DFT results

DFT-r2SCAN run on Ba2Pd3Sn4Ge (P-4m2) finished: EFG tensor eigenvalue Vzz for Ba = -4.44 ×10²¹ V/m², EFG asymmetry (Ba) = 0.50, unsigned quadrupole coupling constant (QCC) of Ba = 25.3 MHz, highest nuclear quadrupole resonance frequency of barium = 13.2 MHz, EFG tensor eigenvalue Vzz for Ge = -11.6 ×10²¹ V/m², EFG asymmetry (Ge) = 0.00
DFT-r2SCAN run on SrMgZn3 (P42/mmc) finished: EFG tensor eigenvalue Vzz for Sr = 1.67 ×10²¹ V/m², EFG asymmetry (Sr) = 0.00, unsigned quadrupole coupling constant (QCC) of Sr = 12.3 MHz, highest nuclear quadrupole resonance frequency of strontium = 2.05 MHz, EFG tensor eigenvalue Vzz for Mg = 1.49 ×10²¹ V/m², EFG asymmetry (Mg) = 0.06
DFT-r2SCAN run on GaPd3 (I4/mcm) finished: EFG tensor eigenvalue Vzz for Ga = -4.44 ×10²¹ V/m², EFG asymmetry (Ga) = 0.00, unsigned quadrupole coupling constant (QCC) of Ga = 18.3 MHz, highest nuclear quadrupole resonance frequency of gallium = 9.17 MHz
r²SCAN+rVV10 run on PaAcS4 (P4/mmm) finished: EFG tensor eigenvalue Vzz for Ac = -10.3 ×10²¹ V/m², EFG asymmetry (Ac) = 0.00, EFG tensor eigenvalue Vzz for S = -4.20 ×10²¹ V/m², EFG asymmetry (S) = 0.58, unsigned quadrupole coupling constant (QCC) of S = 7.04 MHz, highest nuclear quadrupole resonance frequency of sulfur = 3.71 MHz
DFT-r2SCAN run on Mg2InTaO6 (R3) finished: EFG tensor eigenvalue Vzz for In = 5.92 ×10²¹ V/m², EFG asymmetry (In) = 0.00, unsigned quadrupole coupling constant (QCC) of In = 110 MHz, highest nuclear quadrupole resonance frequency of indium = 18.4 MHz, EFG tensor eigenvalue Vzz for Ta = 8.79 ×10²¹ V/m², EFG asymmetry (Ta) = 0.00
DFT-r2SCAN run on Ag2Mg3Sr (C2/m) finished: EFG tensor eigenvalue Vzz for Sr = 1.97 ×10²¹ V/m², EFG asymmetry (Sr) = 0.84, unsigned quadrupole coupling constant (QCC) of Sr = 14.6 MHz, highest nuclear quadrupole resonance frequency of strontium = 2.28 MHz
r²SCAN+rVV10 run on ReAg2RbBr8 (P-1) finished: EFG tensor eigenvalue Vzz for Rb = -3.32 ×10²¹ V/m², EFG asymmetry (Rb) = 0.36, unsigned quadrupole coupling constant (QCC) of Rb = 10.7 MHz, highest nuclear quadrupole resonance frequency of rubidium = 5.48 MHz, EFG tensor eigenvalue Vzz for Ag = -3.64 ×10²¹ V/m², EFG asymmetry (Ag) = 0.06
DFT-r2SCAN run on Ru5CrTi6 (Immm) finished: EFG tensor eigenvalue Vzz for Cr = -0.42 ×10²¹ V/m², EFG asymmetry (Cr) = 0.02, unsigned quadrupole coupling constant (QCC) of Cr = 1.53 MHz, highest nuclear quadrupole resonance frequency of chromium = 0.765 MHz
DFT-r2SCAN run on Ga2Rh3La5 (I213) finished: EFG tensor eigenvalue Vzz for Rh = 16.1 ×10²¹ V/m², EFG asymmetry (Rh) = 0.86, EFG tensor eigenvalue Vzz for Ga = 2.75 ×10²¹ V/m², EFG asymmetry (Ga) = 0.00, unsigned quadrupole coupling constant (QCC) of Ga = 11.4 MHz, highest nuclear quadrupole resonance frequency of gallium = 5.68 MHz
r²SCAN+rVV10 run on Ba2K4GeSb4 (Cc) finished: EFG tensor eigenvalue Vzz for Ge = -1.99 ×10²¹ V/m², EFG asymmetry (Ge) = 0.65, unsigned quadrupole coupling constant (QCC) of Ge = 9.42 MHz, highest nuclear quadrupole resonance frequency of germanium = 1.51 MHz
r²SCAN+rVV10 run on RbNaAgSb (P21/m) finished: EFG tensor eigenvalue Vzz for Rb = -2.83 ×10²¹ V/m², EFG asymmetry (Rb) = 0.20, unsigned quadrupole coupling constant (QCC) of Rb = 9.14 MHz, highest nuclear quadrupole resonance frequency of rubidium = 4.60 MHz, EFG tensor eigenvalue Vzz for Na = 0.51 ×10²¹ V/m², EFG asymmetry (Na) = 0.22
DFT-r2SCAN run on MnW5Ta6 (Immm) finished: EFG tensor eigenvalue Vzz for Mn = 0.29 ×10²¹ V/m², EFG asymmetry (Mn) = 0.37, unsigned quadrupole coupling constant (QCC) of Mn = 2.30 MHz, highest nuclear quadrupole resonance frequency of manganese = 0.673 MHz
DFT-r2SCAN run on AgBaNaGeS4 (I-4) finished: EFG tensor eigenvalue Vzz for Ba = -4.76 ×10²¹ V/m², EFG asymmetry (Ba) = 0.00, unsigned quadrupole coupling constant (QCC) of Ba = 27.2 MHz, highest nuclear quadrupole resonance frequency of barium = 13.6 MHz, EFG tensor eigenvalue Vzz for Ge = 1.39 ×10²¹ V/m², EFG asymmetry (Ge) = 0.00
DFT-r2SCAN run on LaAg(SeO4)2 (P-3m1) finished: EFG tensor eigenvalue Vzz for Ag = -1.19 ×10²¹ V/m², EFG asymmetry (Ag) = 0.00, EFG tensor eigenvalue Vzz for La = -8.92 ×10²¹ V/m², EFG asymmetry (La) = 0.00, unsigned quadrupole coupling constant (QCC) of La = 44.4 MHz, highest nuclear quadrupole resonance frequency of lanthanum = 9.52 MHz
DFT-r2SCAN run on Ni8YCaC2 (P6/mmm) finished: EFG tensor eigenvalue Vzz for C = -0.06 ×10²¹ V/m², EFG asymmetry (C) = 0.00
DFT-r2SCAN run on AuPt2Mg3GdLa2 (Amm2) finished: EFG tensor eigenvalue Vzz for La = -3.67 ×10²¹ V/m², EFG asymmetry (La) = 0.89, unsigned quadrupole coupling constant (QCC) of La = 18.3 MHz, highest nuclear quadrupole resonance frequency of lanthanum = 3.58 MHz, EFG tensor eigenvalue Vzz for Gd = -7.31 ×10²¹ V/m², EFG asymmetry (Gd) = 0.41